Computed values

Crystal & Space group & System & Method & Remark & Result \\
\hline
intermetallic Hf$_4$MnRh$_3$ & No. 123 & (110)-oriented surface, film 9.1 angstroms in thickness & PBEsol & - & surface energy 1.97 J/m2 \\
zirconium palladium antimonide Zr$_2$PdSb$_3$ & No. 115 & neutral Zr$_\text{Sb}$ (5-fold site), 24-atom supercell & LAK & - & density of states within about 0.4 eV of the Fermi level 0.555 states/eV per atom \\
intermetallic MgPd$_5$Ag$_4$ & No. 123 & (101)-oriented surface, film 9.3 angstroms in thickness & HSE06 & - & density of states within about 0.2 eV of the Fermi level 0.203 states/eV per atom \\
Al$_3$GaPAs$_3$ & No. 38 & - & r²SCAN & - & lattice constant a 3.979 Å; lattice constant b 7.954 Å; lattice constant c 11.24 Å \\
SrPb3Ti4O12 & Amm2 & In substituting for Pb (site 1 of 3), 1 in 6 & r²SCAN & - & lattice constant a 7.680 Å; lattice constant b 7.664 Å; lattice constant c 8.874 Å; mean distance from the doped site to its 4 nearest neighbours 2.271 Å; change in volume per atom 1.377 % \\
intermetallic Fe$_7$Co & No. 139 & Ni$_\text{Fe}$ (site 1 of 3), substituted fraction x = 1/28 & PBEsol & - & lattice constant a 3.955 Å; lattice constant c 11.22 Å; mean distance from the doped site to its 8 nearest neighbours 2.436 Å; change in volume per atom 0.318 % \\
cesium rubidium mercury telluride CsRbHgTe & No. 216 & neutral Cs$_\text{Rb}$, pure-element reservoirs, 32-atom supercell & SevenNet-l3i5 (machine-learned potential) & - & formation energy -0.03 eV \\
intermetallic Ir$_8$Cu & No. 139 & (100)-oriented surface, film 12.1 angstroms in thickness & HISS & doubtful: it includes the strain energy of another functional's geometry & surface energy 3.36 J/m2 \\
cobalt monoaluminide (CoAl) & No. 198 & (001)-oriented surface, film 6.8 angstroms in thickness & PET-OMat-S (machine-learned potential) & - & surface energy 1.95 J/m2 \\
intermetallic TiPd$_3$Zn$_2$ & No. 123 & neutral Ti$_\text{Zn}$, pure-element reservoirs, 24-atom supercell & r²SCAN+rVV10 & doubtful: it includes the strain energy of another functional's geometry & formation energy 0.11 eV \\
hafnium titanium nitride HfTi$_5$N$_6$ & No. 123 & - & r²SCAN & - & lattice constant a 3.041 Å; lattice constant c 12.88 Å \\
Ga2Sn2Bi & I4/mmm & - & PBEsol & - & formation energy 0.06 eV/atom \\
BaAlGe & P-6m2 & neutral Ge-on-Al antisite, 24-atom cell, from the pure elements & LDA & doubtful: it includes the strain energy of another functional's geometry & formation energy 0.01 eV \\
intermetallic BaAg$_3$Sn & No. 107 & Zn$_\text{Ag}$ (5-fold site), substituted fraction x = 1/15 & r²SCAN+D3(BJ) & doubtful: the average over energy may be far from the value at the Fermi level itself, and can even change the other way & density of states within about 0.4 eV of the Fermi level 0.391 states/eV per atom \\
intermetallic YbPt$_3$ & No. 221 & Fe$_\text{Pt}$, substituted fraction x = 1/24 & PBEsol & - & lattice constant a 4.035 Å; mean distance from the doped site to its 12 nearest neighbours 2.825 Å; change in volume per atom -0.261 % \\
hafnium iron boride HfFeB$_4$ & No. 65 & neutral Fe$_\text{B}$ (site 1 of 3), pure-element reservoirs, 24-atom supercell & r²SCAN+rVV10 & - & formation energy 3.79 eV \\
GeSi$_7$C$_7$Sn & No. 8 & neutral Si$_\text{C}$ (site 2 of 7), pure-element reservoirs, 48-atom supercell & PBEsol & - & formation energy 2.63 eV \\
niobium(II) oxide (NbO) & No. 221 & In$_\text{Nb}$, substituted fraction x = 1/12 & HSE06 & - & density of states within about 0.4 eV of the Fermi level 0.226 states/eV per atom \\
magnesium titanium nitride MgTi$_5$N$_6$ & No. 12 & (010)-oriented surface, film 8.9 angstroms in thickness & r²SCAN & - & density of states within about 0.2 eV of the Fermi level 0.391 states/eV per atom \\
intermetallic Co$_3$Ag$_2$Cu$_2$ & No. 107 & (100)-oriented surface, film 6.6 angstroms in thickness & HSE06 & doubtful: it includes the strain energy of another functional's geometry & surface energy 1.24 J/m2 \\
Ba4Ta2O9 & P63/m & P substituting for O (4-fold site), 1 in 18 & vdW-DF2 & doubtful: it includes the strain energy of another functional's geometry & substitution energy 5.54 eV \\
yttrium iridium platinum silicide YIrPtSi$_2$ & No. 129 & neutral Pt$_\text{Ir}$, pure-element reservoirs, 40-atom supercell & vdW-DF & doubtful: it includes the strain energy of another functional's geometry & formation energy 0.34 eV \\
Hf$_2$S$_3$Te & - & neutral V$_\text{Hf}$ (4-fold site) in a sheet, pure-element reservoirs, 36-atom supercell & BEEF-vdW & doubtful: it includes the strain energy of another functional's geometry & formation energy 5.43 eV \\
Zr4CN3 & P4/mmm & (110) surface, 9.2 Å film & r²SCAN & - & density of states within about 0.2 eV of the Fermi level 0.273 states/eV per atom \\